Calculated properties

Bi$_{2}$MoTi$_{8}$ (C2/m) / DFT-r2SCAN / DOS at E$_{F}$ with SOC: 0.60 per eV per atom
AuAgCs$_{2}$ (Amm2) / DFT-r2SCAN / DOS at E$_{F}$ with SOC: 0.06 per eV per atom
Au$_{2}$ScSi (Cmcm) / DFT-r2SCAN / DOS at E$_{F}$ with SOC: 0.35 per eV per atom
Cu$_{8}$Ir (I4/mmm) / DFT-r2SCAN / DOS at E$_{F}$ with SOC: 0.44 per eV per atom / spin-orbit-corrected cohesive energy E$_{coh}$: 4.13 eV atom⁻¹
Ca5LaPt6 (Cmmm) / DFT-r2SCAN / DOS at E$_{F}$ with SOC: 0.25 per eV per atom / spin-orbit-corrected cohesive energy E$_{coh}$: 4.69 eV atom⁻¹
Y$_{4}$PI$_{5}$ (C2/m) / r2SCAN+rVV10 / DOS at E$_{F}$ with SOC: 0.28 per eV per atom
VU$_{2}$S$_{6}$ (P2$_{1}$/c) / DFT-r2SCAN / DOS at E$_{F}$ with SOC: 0.61 per eV per atom
NaAc4Co3O12 (Im-3) / r2SCAN+U / DOS at E$_{F}$ with SOC: 0.09 per eV per atom
Pu$_{4}$AgO$_{12}$ (C2/m) / DFT-r2SCAN / DOS at E$_{F}$ with SOC: 0.15 per eV per atom
Pt$_{5}$Mg (Cmmm) / DFT-r2SCAN / DOS at E$_{F}$ with SOC: 0.77 per eV per atom / spin-orbit-corrected cohesive energy E$_{coh}$: 4.99 eV atom⁻¹
Ti$_{5}$GeSb$_{3}$ (P6$_{3}$/mcm) / DFT-r2SCAN / DOS at E$_{F}$ with SOC: 0.60 per eV per atom
ZrUS$_{3}$ (Pnma) / DFT-r2SCAN / DOS at E$_{F}$ with SOC: 0.46 per eV per atom
Ir$_{7}$Mg$_{4}$Sb$_{6}$ (Im-3m) / DFT-r2SCAN / DOS at E$_{F}$ with SOC: 0.24 per eV per atom
ordered Hf$_{0.5}$Ti$_{0.5}$Ni (R-3m) / DFT-r2SCAN / DOS at E$_{F}$ with SOC: 0.51 per eV per atom / spin-orbit-corrected cohesive energy E$_{coh}$: 5.34 eV atom⁻¹
Ba2Al2Sn5 (P4/mmm) / DFT-r2SCAN / DOS at E$_{F}$ with SOC: 0.46 per eV per atom
WNb$_{2}$Ta (P2/m) / DFT-r2SCAN / DOS at E$_{F}$ with SOC: 1.04 per eV per atom / spin-orbit-corrected cohesive energy E$_{coh}$: 6.97 eV atom⁻¹
Ga$_{3}$Au$_{2}$La$_{2}$ (C2/m) / DFT-r2SCAN / DOS at E$_{F}$ with SOC: 0.56 per eV per atom
Rh$_{4}$HfSi$_{2}$ (Pnma) / DFT-r2SCAN / DOS at E$_{F}$ with SOC: 0.43 per eV per atom / spin-orbit-corrected cohesive energy E$_{coh}$: 6.18 eV atom⁻¹
Au$_{6}$Ag (P4/mmm) / DFT-r2SCAN / DOS at E$_{F}$ with SOC: 0.24 per eV per atom
PtPdMg (Pm) / DFT-r2SCAN / DOS at E$_{F}$ with SOC: 0.41 per eV per atom
Mo$_{5}$W$_{6}$V (Immm) / DFT-r2SCAN / DOS at E$_{F}$ with SOC: 0.42 per eV per atom
Bi$_{4}$ScY$_{2}$Ca (P2/m) / r2SCAN+rVV10 / DOS at E$_{F}$ with SOC: 0.27 per eV per atom
Tl$_{2}$CoPuCe$_{6}$ (Fm-3m) / DFT-r2SCAN / DOS at E$_{F}$ with SOC: 1.34 per eV per atom
Ga$_{2}$PtLi$_{2}$ (R-3m) / DFT-r2SCAN / DOS at E$_{F}$ with SOC: 0.25 per eV per atom
HfAg9 (C2/m) / DFT-r2SCAN / DOS at E$_{F}$ with SOC: 0.38 per eV per atom
ScTa2Co9 (R-3m) / DFT-r2SCAN / DOS at E$_{F}$ with SOC: 1.06 per eV per atom / spin-orbit-corrected cohesive energy E$_{coh}$: 5.15 eV atom⁻¹
PtSr$_{2}$Sb$_{2}$ (C2/m) / r2SCAN+rVV10 / DOS at E$_{F}$ with SOC: 0.51 per eV per atom
CrW (Pm-3m) / DFT-r2SCAN / DOS at E$_{F}$ with SOC: 0.42 per eV per atom / spin-orbit-corrected cohesive energy E$_{coh}$: 5.39 eV atom⁻¹
Ir$_{2}$Rh$_{9}$Co (P4/mmm) / DFT-r2SCAN / DOS at E$_{F}$ with SOC: 1.00 per eV per atom / spin-orbit-corrected cohesive energy E$_{coh}$: 5.39 eV atom⁻¹
Sr$_{2}$SbO$_{2}$Se$_{2}$ (C2/m) / DFT-r2SCAN / DOS at E$_{F}$ with SOC: 0.28 per eV per atom
InAuMg$_{4}$ (Pmmm) / DFT-r2SCAN / DOS at E$_{F}$ with SOC: 0.36 per eV per atom
IrMnY (Imma) / DFT-r2SCAN / DOS at E$_{F}$ with SOC: 0.62 per eV per atom / spin-orbit-corrected cohesive energy E$_{coh}$: 5.24 eV atom⁻¹